DFT results

harmonic transition-state theory on rev-vdW-DF2 gives the elementary step MoO2F2* + B* ⟶ MoO2F* + BF* on B-precovered Mo(110) at 23.2 B per nm² (supercell area of 1.12 nm²) (remark: this method missed its lab check on clean surfaces' barriers; may be too fast, as any rise to the separated fragments isn't counted) a common logarithm of the rate constant of the forward reaction in s⁻¹ per site, at 200 °C and unit coverages of 7.3, a common logarithm of the rate constant of the forward reaction in s⁻¹ per site, at 300 °C and unit coverages of 8.2 and a common logarithm of the rate constant of the forward reaction in s⁻¹ per site, at 400 °C and unit coverages of 8.8.
TASK predicts that interstitial H near the interface of nitrided SiO2 on 4H-SiC(11-20) (distance to interface 2 = 1.5 Å, in a-SiO2, CN(N) = 1 at q = +1, CN(Si) = 1 at q = -1) (remark: one site in one model; its depth differs with its charge; the same calculation in HSE06 missed its lab check) has a Fermi level above the 4H-SiC VBM at which charge states +1 and -1 have equal formation energy of 2.16 eV.
r2SCAN+rVV10 predicts that AlMeCl2 adsorbed on bare α-Al2O3(0001) (coverage 0.73 × 10¹⁴ cm⁻², molecular state) (remark: not checked against measurements; counts from the monomer, though the vapour can be largely dimers) has a binding energy to the surface (negative if bound) of -5.03 eV.
B2GP-PLYP-D3(BJ)//ωB97X-D3(BJ) gives the gas-phase ion-pair formation e⁻ + OsI2 → OsI⁺ + I⁻ + e⁻ (remark: not checked against measurements) a reaction threshold energy from thermochemistry at 0 K of 8.29 eV.
ωB97M-V/SMD//B3LYP-D4 gives the reaction H2O + Si(OH)3(OBF2) → BF2(OH) + Si(OH)4 in aqueous solution (undissociated species, c = 1 mol/L, pure H2O as implicit solvent only) (remark: checked against only a few measurements) a free-energy change ΔG from reactants to products at 25 °C of -15.4 kJ mol⁻¹ and a Δ_rE (electronic) of -1.5 kJ mol⁻¹.
r2SCAN predicts that Te on Si's site at the Lomer edge dislocation in Si (space group Fd-3m) (Burgers vector 1/2⟨110⟩, line along ⟨110⟩, glide plane (001), core structure: 5/7 ring, one defect per 15.4 Å of line) (remark: not checked against measurements; the crystal between the cell's cores is strongly sheared) has a charge transition level ε(+1/0) at the dislocation core, relative to the bulk VBM of 0.36 eV, an ε(+2/+1) − E_VBM in the bulk of 0.42 eV and an ε(+1/0) − E_VBM in the bulk of 0.67 eV.
r2SCAN-D4/SMD//B3LYP-D4 with no outer waters gives the aqueous conversion of [Cd(NH2OH)2(H2O)5]²⁺ (distorted pentagonal bipyramidal, singlet, ligand bound by 1 O on N and 1 amine N, protonated at O on N and amine N) to [Cd(NH2OH)2(H2O)3]²⁺ (trigonal bipyramidal, singlet, ligand bound by 2 amine N, protonated at O on N ×2) (balanced by liquid water; ligand, in any protonation state: hydroxylamine) (remark: not checked against measurements) a standard free energy change ΔG° at 25 °C of 12.3 kJ mol⁻¹.
rev-vdW-DF2//r2SCAN+rVV10 predicts that the reaction Hf(NO3)4 → Hf(NO3)3* + NO3* on Cu2O(100) with a bridging OH density of 5.6 nm⁻², as a model of the native oxide on Cu (surface cell area 1.43 nm²) (remark: not checked against measurements) has a reaction energy from the separated reactants to the adsorbed products, with the surface annealed of -1.22 eV.
RPBE//rev-vdW-DF2 gives SiFI2* dissociation to SiFI* + I* on Si-terminated IrSi(011) (cell axes ordered b < a < c) (remark: the saddle has no imaginary mode on a rigid slab) a barrier height from the adsorbed reactant to the transition state of 0.19 eV.
HSE06 gives oxygen interstitial (O_i) in a-In-Ga-Zn-O with In:Ga:Zn = 2:3:1 (site forming a peroxide in charge state 0, one O bonded to Ga (1.97 Å) and two In (2.33 and 2.58 Å), the other to two In (2.29 and 2.43 Å)) (remark: a learned potential made the glass; not checked against measurements, and a related check on crystals missed; a single hole may be bound too weakly; one site in one model) a charge-state transition level (0/1-) under the CBM of 0.99 eV, a charge-state transition level (1-/2-) under the CBM of 1.52 eV, a charge-state transition level (0/1-) referenced to the VBM of 1.84 eV and a charge-state transition level (1-/2-) referenced to the VBM of 1.31 eV.
PBE0-D3(BJ)//ωB97X-D3(BJ) predicts that InH2⁻ formation through loss of neutral NiPr2 in DEA to gaseous InH2(NiPr2) (remark: not checked against measurements) has a reaction threshold energy from thermochemistry at 0 K of 1.21 eV.
r2SCAN+rVV10 with HSE06 band edges gives the W_Ge defect in cristobalite-like germanium(IV) selenide (space group I-42d) a zero-phonon transition energy for electron capture by the q = +1 defect of 1.38 eV, a Franck-Condon shift d_FC for capture of an electron by a center of charge +1 of 0.15 eV, a mean phonon energy ħω for electron capture at q = +1 of 27 meV, a Huang–Rhys factor S (lower bound, electron capture, q = +1) of 5.4, a classical barrier for nonradiative electron capture in the +1 charge state of 2.57 eV and a PL FWHM (300 K, electron capture, initial charge +1) of 0.21 eV.
scalar-relativistic LDA predicts that an isolated pair of neutral Ga and Pt atoms (lowest electronic state found, relative to the separate atoms) (remark: not checked against measurements; lacks spin-orbit coupling, which matters here) has an E_int at R = 1.6 Å of 5.484 eV, an E_int at R = 1.8 Å of -1.771 eV and an E_int at R = 2 Å of -4.307 eV.
HSE06 (relaxed in HSE06) predicts that a peroxide center from intrinsic hole trapping in amorphous Ga2O3 (q = +2) (remark: a learned potential made the glass; not checked against measurements, and a related check on crystals missed) has a standard deviation over sites at the top of the valence band of the effective correlation energy U of 0.39 eV.
rev-vdW-DF2 gives CH3N(C)CH2CH2N(CH2)CH3 adsorbed on the Al/Co-terminated CoAl(110) surface (remark: this method missed its lab check) a formation energy E_f with respect to gaseous CH4, NH3 and H2 of 4.82 eV.
ωB97M-V//ωB97X-D3(BJ) predicts that gas-phase elimination of atomic chlorine from VCl3(NCO)⁺ yielding VCl2(NCO)⁺ (remark: not checked against measurements) has a fragmentation energy at 0 K of 2.83 eV.